According to r²SCAN+U, NiPaIrO6 (No. 102) has a shortest Ir–O distance of 1.92 Å, a shortest Ni–O distance of 2.03 Å and a shortest Pa–O distance of 2.15 Å. At the DFT-r2SCAN level, ordered CaMgGe0.5Si0.5 (No. 187) shows a shortest Mg–Ge distance of 2.65 Å, a shortest Mg–Si distance of 2.65 Å and a shortest Ca–Si distance of 3.26 Å. At the DFT-r2SCAN level, Sr2Ir4GeAs3 (P-4m2) shows a shortest Ir–As distance of 2.47 Å, a shortest Ir–Ge distance of 2.48 Å and a shortest Sr–As distance of 3.26 Å. At the DFT-r2SCAN level, Mg2Pd3Ag2 (No. 166) shows a shortest Mg–Pd distance of 2.58 Å and a shortest Pd–Ag distance of 2.72 Å. According to DFT-r2SCAN, Sr2Rh4InSb3 (No. 115) has a shortest Rh–Sb distance of 2.59 Å, a shortest Rh–In distance of 2.66 Å and a shortest Sr–Sb distance of 3.45 Å. According to DFT-r2SCAN, pentasodium aluminate (No. 61) has a shortest Al–O distance of 1.77 Å and a shortest Na–O distance of 2.22 Å. According to r²SCAN+rVV10, CsCeSiSe4 (No. 19) has a shortest Si–Se distance of 2.25 Å, a shortest Ce–Se distance of 3.01 Å and a shortest Cs–Se distance of 3.53 Å. According to DFT-r2SCAN, Li3CuZr2S6 (No. 12) has a shortest Zr–S distance of 2.56 Å, a shortest Cu–S distance of 2.60 Å and a shortest Li–S distance of 2.60 Å. At the r²SCAN+U level, Pb2CrF6 (No. 2) shows a shortest Cr–F distance of 1.98 Å and a shortest Pb–F distance of 2.40 Å. According to r²SCAN+rVV10, C18H13N3 (No. 2) has a shortest C–H distance of 1.08 Å, a shortest C–N distance of 1.28 Å and a shortest C–C bond length of 1.38 Å. At the DFT-r2SCAN level, Ta4CoZn (P4/mcc) shows a shortest Co–Co bond length of 2.49 Å, a shortest Zn–Zn bond length of 2.49 Å and a shortest Ta–Co distance of 2.57 Å. According to DFT-r2SCAN, ordered Cs0.5Rb0.5ClO3 (No. 15) has a shortest Cl–O distance of 1.49 Å, a shortest Rb–O distance of 2.87 Å and a shortest Cs–O distance of 3.18 Å. According to DFT-r2SCAN, HfNiCuAl (P63mc) has a shortest Ni–Al distance of 2.45 Å, a shortest Cu–Al distance of 2.51 Å and a shortest Hf–Cu distance of 2.65 Å. At the r²SCAN+rVV10 level, Rb2PdI4 (P4/mmm) shows a shortest Pd–I distance of 2.64 Å and a shortest Rb–I distance of 3.71 Å. At the DFT-r2SCAN level, Y2Ni2Al (Cmmm) shows a shortest Ni–Ni bond length of 2.42 Å, a shortest Ni–Al distance of 2.66 Å and a shortest Y–Ni distance of 2.80 Å. According to r²SCAN+rVV10, Na3Pb2PaSe6 (No. 12) has a shortest Pa–Se distance of 2.78 Å, a shortest Na–Se distance of 2.96 Å and a shortest Pb–Se distance of 3.03 Å. According to DFT-r2SCAN, Ca4Pt4Si3 (No. 15) has a shortest Pt–Si distance of 2.41 Å and a shortest Ca–Pt distance of 2.91 Å. At the DFT-r2SCAN level, CaZnGa (P63/mmc) shows a shortest Zn–Ga distance of 2.57 Å and a shortest Ca–Zn distance of 3.17 Å. At the DFT-r2SCAN level, Ca4AgBi (No. 15) shows a shortest Ca–Ag distance of 3.07 Å and a shortest Ca–Bi distance of 3.25 Å. According to DFT-r2SCAN, Nb3V2Mo (Cmmm) has a shortest Nb–Mo distance of 2.74 Å and a shortest Nb–V distance of 2.75 Å. According to r²SCAN+rVV10, BiSn3S6 (No. 11) has a shortest Sn–S distance of 2.53 Å and a shortest Bi–S distance of 2.68 Å. According to DFT-r2SCAN, Ba3Au2Sn2 (No. 12) has a shortest Au–Sn distance of 2.87 Å and a shortest Ba–Au distance of 3.33 Å. According to r²SCAN+U, AgNiNpO6 (No. 163) has a shortest Ni–O distance of 2.00 Å, a shortest Np–O distance of 2.01 Å and a shortest Ag–O distance of 2.22 Å. According to r²SCAN+rVV10, CsLiUTe3 (No. 63) has a shortest Li–Te distance of 2.74 Å, a shortest U–Te distance of 3.07 Å and a shortest Cs–Te distance of 3.81 Å.